PtCu5Zn6 (space group Immm), (001) surface, 11.5 Å film / SG4 (remark: doubtful: it includes the strain energy of another functional's geometry) / surface energy 1.61 J/m²
double perovskite Ba₂MgUO₆, Sr on the Ba site, 1/8 substitution / DFT-HSE06 (remark: doubtful: it includes the strain energy of another functional's geometry) / substitution energy 0.25 eV
V5RuFe4 (space group P4/mmm) / MS-B86bl (remark: doubtful) / net magnetic moment 0.35 μB per atom
Pt$_5$Al (space group Cmmm, no. 65), Co-for-Pt substitution (site 1 of 3), 1 in 30 / DFT-r2SCAN / density of states within about 0.4 eV of the Fermi level 0.622 states/eV per atom / spin polarisation near the Fermi level -1.12 % / net spin moment of the cell 3.319 μB / largest spin moment on one atom 2.186 μB
Y$_5$IrRhO$_{12}$ (space group C2, no. 5) / DFT-PBEsol / net magnetic moment 0.05 μB per atom
(100)-oriented InGaWO$_6$ surface (space group P$\bar{4}$2$_1$m, no. 113), 7.0 Å film / DFT-r2SCAN / surface energy 1.05 J/m²
(11$\bar{2}$0)-oriented SrHgPb surface (space group P6$_3$mc, no. 186), 5.0 Å film / DFT-r2SCAN / electron affinity 3.08 eV
(110)-oriented ScTaRuFe surface (space group F$\bar{4}$3m, no. 216), 6.6 Å film / DFT-PBEsol / surface energy 2.54 J/m²
(110)-oriented Ta$_3$W$_4$Mo surface (space group P4/mmm, no. 123), 9.0 Å film / DFT-PBEsol / surface energy 3.25 J/m²
(010)-oriented SnGe$_5$ surface (space group P2$_1$/m, no. 11), 8.2 Å film, hydrogen-capped / HISS / theoretical smallest direct gap 1.956 eV
FeCo$_2$B (space group Pnma, no. 62) / HISS / theoretical band gap 0.00 eV
(110)-oriented TaSe$_4$ surface (space group P4/mcc, no. 124), 8.3 Å film / DFT-PBEsol / work function 4.05 eV